Calculated properties

With r2SCAN+rVV10, we obtain for monoclinic K2SrMgCl6 in P21/c a hole mass (at 16° from the normal to the ab plane) of 6.9 m_e, a hole mass (at 16° from a) of 17 m_e and a hole mass (along b) of 20 m_e.
Calculations on TeS in P1 with HSE06 yield a calculated least direct gap of 1.81 eV, a calculated band gap with spin-orbit coupling of 1.32 eV and a calculated least direct gap with spin-orbit coupling of 1.70 eV.
Calculations on C7H13CoN6 in P21/m with r2SCAN+rVV10 yield a hole mass (along a) of 2.8 m_e, a hole mass (along b) of 4.6 m_e and a hole mass (normal to the ab plane) of 46 m_e.
Calculations on cubic Fr2CdFe(CN)6 in Fm-3m with r2SCAN yield a volume of 19 Å³/atom.
With r2SCAN, we obtain for hexagonal Ag5Mg3F12 in P-62m a bulk modulus of 78 GPa.
Calculations on EuCl2·2H2O in C2/c with r2SCAN+rVV10 yield an electrons per atom (filled shells, Eu 5d) of 0.8, a band centre from the valence band top (filled shells, Eu 5d) of -6.34 eV, an electrons per atom (filled shells, Eu 4f) of 7.0, a band centre from the valence band top (filled shells, Eu 4f) of -0.05 eV, an electrons per atom (filled shells, O 2p) of 4.9 and a band centre from the valence band top (filled shells, O 2p) of -8.53 eV.
Calculations on trigonal ordered Rb0.5K1.5TeO3 in P321 with r2SCAN yield a volume of 21 Å³/atom.
With r2SCAN, we obtain for orthorhombic Ni2Pt3Ge in Cmmm a net magnetic moment of 0.0 μB/atom.
With r2SCAN+rVV10, we obtain for tetragonal La4Mn3Sb8 in I-42m a mean Bader basin volume (La) of 23.5 Å³, a mean Bader basin volume (Mn) of 16.0 Å³ and a mean Bader basin volume (Sb) of 34.4 Å³.
Calculations on rhombohedral ZnNiAl4O8 in R3m with r2SCAN+U yield an elastic constant (C11) of 371 GPa, an elastic constant (C12) of 140 GPa, an elastic constant (C13) of 117 GPa, an elastic constant (C33) of 417 GPa, an elastic constant (C44) of 48.0 GPa and an elastic constant (C14) of 21.9 GPa.
With r2SCAN, we obtain for LaRuZn4 in Pmma an electrons per atom (filled shells, Zn 3d) of 10 and a band centre from the Fermi level (filled shells, Zn 3d) of -7.34 eV.
With r2SCAN, we obtain for Cs2PdIrO6 in P-3m1 an electron density of states mass of 13 m_e, an effective density of conduction states at 300 K of 1.2e+21 per cm³, a distance to the next conduction band of its spin of 0.00 eV, a hole mass of 5.2 m_e, a hole density of states mass of 7.2 m_e and an effective density of valence states at 300 K of 4.9e+20 per cm³.
Calculations on tetragonal Sc4HfCu5 in P4/mmm with r2SCAN yield a wavelength (dip in reflectance) of 460 nm and a reflectance (dip in reflectance) of 30 %.
Calculations on tetragonal PdPtAgGa in P4mm with r2SCAN yield a bulk modulus of 160 GPa.
Calculations on tetragonal Zr5Ni2Rh in I4/mcm with r2SCAN yield a unscreened plasma energy of free electrons of 2.02 eV, a least unscreened plasma energy over polarisations of 1.83 eV, a lowest plasmon of 16.41 eV, a plasmonic quality −ε1/ε2 at 633 nm of 0.14, a sunlight absorbed by an opaque piece of 38 % and a daylight through a 10 nm film of 22 %.
With r2SCAN, we obtain for tetragonal YPd4In8 in I4/mmm a nearest neighbours (Pd–In) of 2.80 Å and a nearest neighbours (Y–In) of 3.20 Å.
Calculations on tetragonal AlCrTaO6 in P42nm with r2SCAN+U yield a calculated least direct gap of 0.45 eV and a calculated band gap with spin-orbit coupling of 0.41 eV.
Calculations on orthorhombic CeAc2N3 in Cmc21 with HSE06 yield a calculated band gap of 1.1 eV.
With r2SCAN, we obtain for monoclinic NaSnO(AsO4) in C2/c a formation energy of -1.8 eV/atom.
Calculations on Na5NpO4 in C2/m with r2SCAN yield an energy above hull of 50 meV/atom, a cohesive energy of 4.09 eV/atom, a density of 4.08 g/cm³ and a formation energy with spin-orbit coupling of -1.983 eV/atom.
With r2SCAN, we obtain for AgCu3S2 in Ibam a bulk over shear modulus of 9.37, a longitudinal sound speed of 3.53 km/s, a transverse sound speed of 1.08 km/s, a mean sound speed of 1.23 km/s, a Debye temperature of 137 K and a minimum lattice thermal conductivity of 0.44 W/(m K).
Calculations on zircon-type PbThV2O8 in I-4m2 with r2SCAN yield a r2SCAN gap without the coupling of 2.52 eV.
With r2SCAN, we obtain for monoclinic Ti2Rh2BiSb in Pm an electrons per atom (filled shells, Bi 6p) of 3.6, a band centre from the valence band top (filled shells, Bi 6p) of -3.30 eV, an electrons per atom (filled shells, Sb 5s) of 1.5, a band centre from the valence band top (filled shells, Sb 5s) of -10.10 eV, an electrons per atom (filled shells, Sb 5p) of 3.6 and a band centre from the valence band top (filled shells, Sb 5p) of -3.50 eV.
With r2SCAN, we obtain for orthorhombic Pd3CuZn2 in Cmmm a mean Bader basin volume (Pd) of 16.3 Å³, a mean Bader basin volume (Cu) of 11.2 Å³ and a mean Bader basin volume (Zn) of 10.9 Å³.
Calculations on triclinic C27H28AsI2PPd in P1 with r2SCAN+rVV10 yield a volume of 11 Å³/atom.
With r2SCAN, we obtain for double perovskite LiLa2OsO6 a mean Bader charge (Li) of 0.91 e, a mean Bader charge (La) of 2.17 e, a mean Bader charge (Os) of 2.25 e and a mean Bader charge (O) of -1.25 e.
With HSE06, we obtain for monoclinic NaPm(SO4)2 in P21/m (remark: 4f levels left out) a calculated band gap of 7.2 eV.
With r2SCAN+U, we obtain for orthorhombic Ba6Mn5O16 in Cmce a formation energy of -2.6 eV/atom.
With r2SCAN, we obtain for rhombohedral SrAg9Sn2 in R-3m a states at the Fermi level of 0.28 per eV per atom.
With r2SCAN, we obtain for tetragonal DyAgSb2 in P4/nmm a bulk modulus of 72 GPa.
Calculations on monoclinic AgAuSe in C2/m with r2SCAN yield a volume of 23 Å³/atom.
Calculations on tetragonal CaIr2Al9 in I41/amd with r2SCAN yield a shear modulus of 53.7 GPa, a Young's modulus of 140 GPa, a Poisson ratio of 0.30, a density of 5.59 g/cm³, a hydrostatic bulk modulus of 118 GPa and a universal anisotropy index of 0.18.